[DFT-r2SCAN] interstitial C at the (111) twin boundary in NiSi with the MnP structure, most stable site, one solute atom per 1.14 nm²: shortest C-Si distance from the solute = 1.90 Å, shortest C-Ni distance from the solute = 1.98 Å, Bader charge of the C solute = -1.94 e, Voronoi volume of the C solute = 8.5 Å³
[DFT-r2SCAN] C on the Si site at the (131) twin boundary in C54 TiSi₂, most stable site, one solute atom per 0.73 nm², with a the shortest axis and c the longest: shortest C-Si distance from the solute = 1.80 Å, shortest C-Ti distance from the solute = 2.16 Å, Bader charge of the C solute = -2.52 e, Voronoi volume of the C solute = 11.3 Å³
[r2SCAN+rVV10] interstitial C at the coincidence interface of B20 CoSi(001) with two sheets of graphene, most stable site, one solute atom per 0.77 nm², matched at 4:15 surface cells, rotated by 15°, graphene strained by 0.8% and -3% (remark: an idealized interface, with no sites tried inside the graphene; may not be fully relaxed; the host has moments that may be an artifact; the interface was relaxed in a higher electronic state): shortest C-Si distance from the solute = 1.76 Å, shortest C-Co distance from the solute = 1.95 Å, Bader charge of the C solute = -2.14 e, Hirshfeld magnetic moment of the C solute = 0.02 μB, Voronoi volume of the C solute = 10.7 Å³
[DFT-r2SCAN] C interstitial at the coincidence interface between tetragonal MoSi₂(110) and Ta-terminated TaN(0001) (WC structure), most stable site, one solute atom per 0.71 nm², matched at 4:9 surface cells, rotated by 0.1°, TaN strained by 2.8% and 2.5% (remark: an idealized interface, with no sites tried inside the TaN): shortest C-Si distance from the solute = 1.94 Å, shortest C-Ta distance from the solute = 2.04 Å, shortest C-Mo distance from the solute = 2.09 Å, Bader charge of the C solute = -2.00 e, Voronoi volume of the C solute = 10.1 Å³